Calculated properties

rhombohedral ordered In0.4Ga0.6N (space group R3m), (0001) in-plane biaxial strain of +1%; GGA-PBEsol; energy relative to the unstrained cell: 2.609 meV/atom; mean in-plane stress, positive in tension: 3.203 GPa
cubic ordered Sc0.25Al0.75N (space group Pm-3m); GGA-PBE; computed smallest direct gap: 2.115 eV
NaAgTe (space group P4/nmm); GGA-PBE (remark: without LO-TO splitting); top optical phonon: 133 cm⁻¹
Ta2O5 (space group Pbam); GGA-PBEsol; hole mass (harmonic mean over directions): 4.913 m_e
tetragonal NaMnVF6 (space group P4_2nm), (001) in-plane biaxial strain of -0.5%; GGA-PBEsol; density of states within about 0.4 eV of the Fermi level: 0.457 states/eV per atom; spin polarisation near the Fermi level: 100 %; largest spin moment on one atom: 4.414 μB; energy relative to the unstrained cell: 0.340 meV/atom; mean in-plane stress, positive in tension: -0.555 GPa
pyrochlore lead pyrotantalate, external pressure of 12 GPa; GGA-PBE; hole mass (harmonic mean over directions): 1.898 m_e
trigonal Mg3SSe2 (space group P3m1); SevenNet-0 (machine-learned potential); volume: 25.7 Å³ per atom
WMoS3Se (space group P3m1); GFN1-xTB (tight binding) (remark: doubtful: it relaxed to a cell whose proportions differ from the given one's by over 8%); volume: 17.7 Å³ per atom
monoclinic ordered Al2Se1.5Te1.5 (space group P2/m), +1.5% (001) biaxial strain, out-of-plane dimension fixed; DFT-LDA; computed band gap: 0.00 eV
trigonal GaB2Sb3 (space group P3m1); r2SCAN meta-GGA (remark: doubtful: the result may have an error that comes from the set-up or the analysis); mean distance from the Sb site to its first shell of neighbours: 2.383 Å
trigonal TaNbCN (space group P3m1), (0001) in-plane biaxial strain of -0.5%; PET-OMat-S (machine-learned potential); volume: 11.0 Å³ per atom
Pt2GeSi (space group P21/m), on the lattice of Ni2GeSi; GGA-PBE; mean distance to the nearest neighbour: 2.366 Å; mean distance from the Pt site to its 10 nearest neighbours: 2.547 Å